Simulation summary

[binary-encounter-Bethe (BEB) theory on G0W0 levels//ωB97X-D3(BJ)] gaseous XeF2, name: xenon difluoride (remark: not checked against measurements): electron-impact TICS at 200 eV = 5.87 Å², electron-impact TICS at 500 eV = 3.69 Å², electron-impact TICS at 1000 eV = 2.30 Å²
[binary-encounter-Bethe (BEB) theory on G0W0 levels//ωB97X-D3(BJ)] gaseous SnF2(OH)2, name: difluorodihydroxotin (remark: not checked against measurements): electron-impact TICS at 200 eV = 8.06 Å², electron-impact TICS at 500 eV = 5.13 Å², electron-impact TICS at 1000 eV = 3.22 Å²
[binary-encounter-Bethe (BEB) theory on G0W0 levels//ωB97X-D3(BJ)] gaseous GaF(OH)2, name: fluorodihydroxogallium (remark: not checked against measurements): electron-impact TICS at 200 eV = 7.11 Å², electron-impact TICS at 500 eV = 4.75 Å², electron-impact TICS at 1000 eV = 3.07 Å²
[binary-encounter-Bethe (BEB) theory on G0W0 levels//ωB97X-D3(BJ)] gaseous i-C3F7CN, name: heptafluoroisobutyronitrile (remark: not checked against measurements): electron-impact TICS at 200 eV = 13.6 Å², electron-impact TICS at 500 eV = 9.00 Å², electron-impact TICS at 1000 eV = 5.75 Å²
[binary-encounter-Bethe (BEB) theory on G0W0 levels//ωB97X-D3(BJ)] gaseous InF3, name: indium trifluoride (remark: not checked against measurements): electron-impact TICS at 200 eV = 6.97 Å², electron-impact TICS at 500 eV = 4.72 Å², electron-impact TICS at 1000 eV = 3.04 Å²
[binary-encounter-Bethe (BEB) theory on G0W0 levels//ωB97X-D3(BJ)] gaseous GaHFCl, name: chlorofluorohydridogallium (remark: not checked against measurements): electron-impact TICS at 200 eV = 6.33 Å², electron-impact TICS at 500 eV = 4.09 Å², electron-impact TICS at 1000 eV = 2.61 Å²